Computed values

Os in P6_3/mmc, unsupported nanowire of diameter 0.55 nm with its axis along [10-10], made, 8 atoms/cell, 300 K, I ∥ wire axis | RPBE on rescaled r2SCAN geometries (remark: not checked against measurements; functionals differ widely on its moments; its moments gain little, and may vanish with more k-points) | ballistic Landauer conductance 4.92 G₀ | ballistic electrical conductance divided by cross-section area 1.58 ×10¹⁵ S/m² | ballistic conductance per unit area relative to bulk 1.42 | electrical conductivity normalized to the bulk value for the same constant relaxation time 0.863
Nb in Im-3m, unsupported nanowire of diameter 1.09 nm with its axis along [110], made, 24 atoms/cell, 300 K, I ∥ wire axis | RPBE on rescaled r2SCAN geometries (remark: not checked against measurements; functionals differ widely on its moments; the k-mesh may miscount a channel) | conductance in the ballistic limit (Fermi energy shifted by -0.2 eV) 9.99 G₀ | conductance in the ballistic limit (Fermi energy shifted by -0.1 eV) 10.5 G₀ | conductance in the ballistic limit (Fermi energy shifted by +0.1 eV) 10.7 G₀ | conductance in the ballistic limit (Fermi energy shifted by +0.2 eV) 10.1 G₀
WC in P-6m2, unsupported nanowire of diameter 0.43 nm with its axis along [2-1-10], made, longitudinal transport at 300 K, one 4-atom W2C2 unit per period | r2SCAN (remark: not checked against measurements; partly reconstructed from the ideal cut; another spin state competes) | ballistic Landauer conductance 2.79 G₀ | ballistic electrical conductance divided by cross-section area 1.51 ×10¹⁵ S/m² | ballistic conductance per unit area relative to bulk 5.70 | electrical conductivity normalized to the bulk value for the same constant relaxation time 6.79
RuAl in Pm-3m, free-standing 0.81 nm diameter [111] nanowire, 20 atoms per repeat, as Al10Ru10, 300 K, current along the wire | RPBE on rescaled r2SCAN geometries (remark: not checked against measurements; functionals differ widely on its moments) | ballistic Landauer conductance 2.99 G₀ | ballistic electrical conductance divided by cross-section area 0.441 ×10¹⁵ S/m² | ballistic conductance per unit area relative to bulk 0.326 | electrical conductivity normalized to the bulk value for the same constant relaxation time 0.112 | ballistic conductance fraction max(G↑, G↓)/(G↑ + G↓) 50 %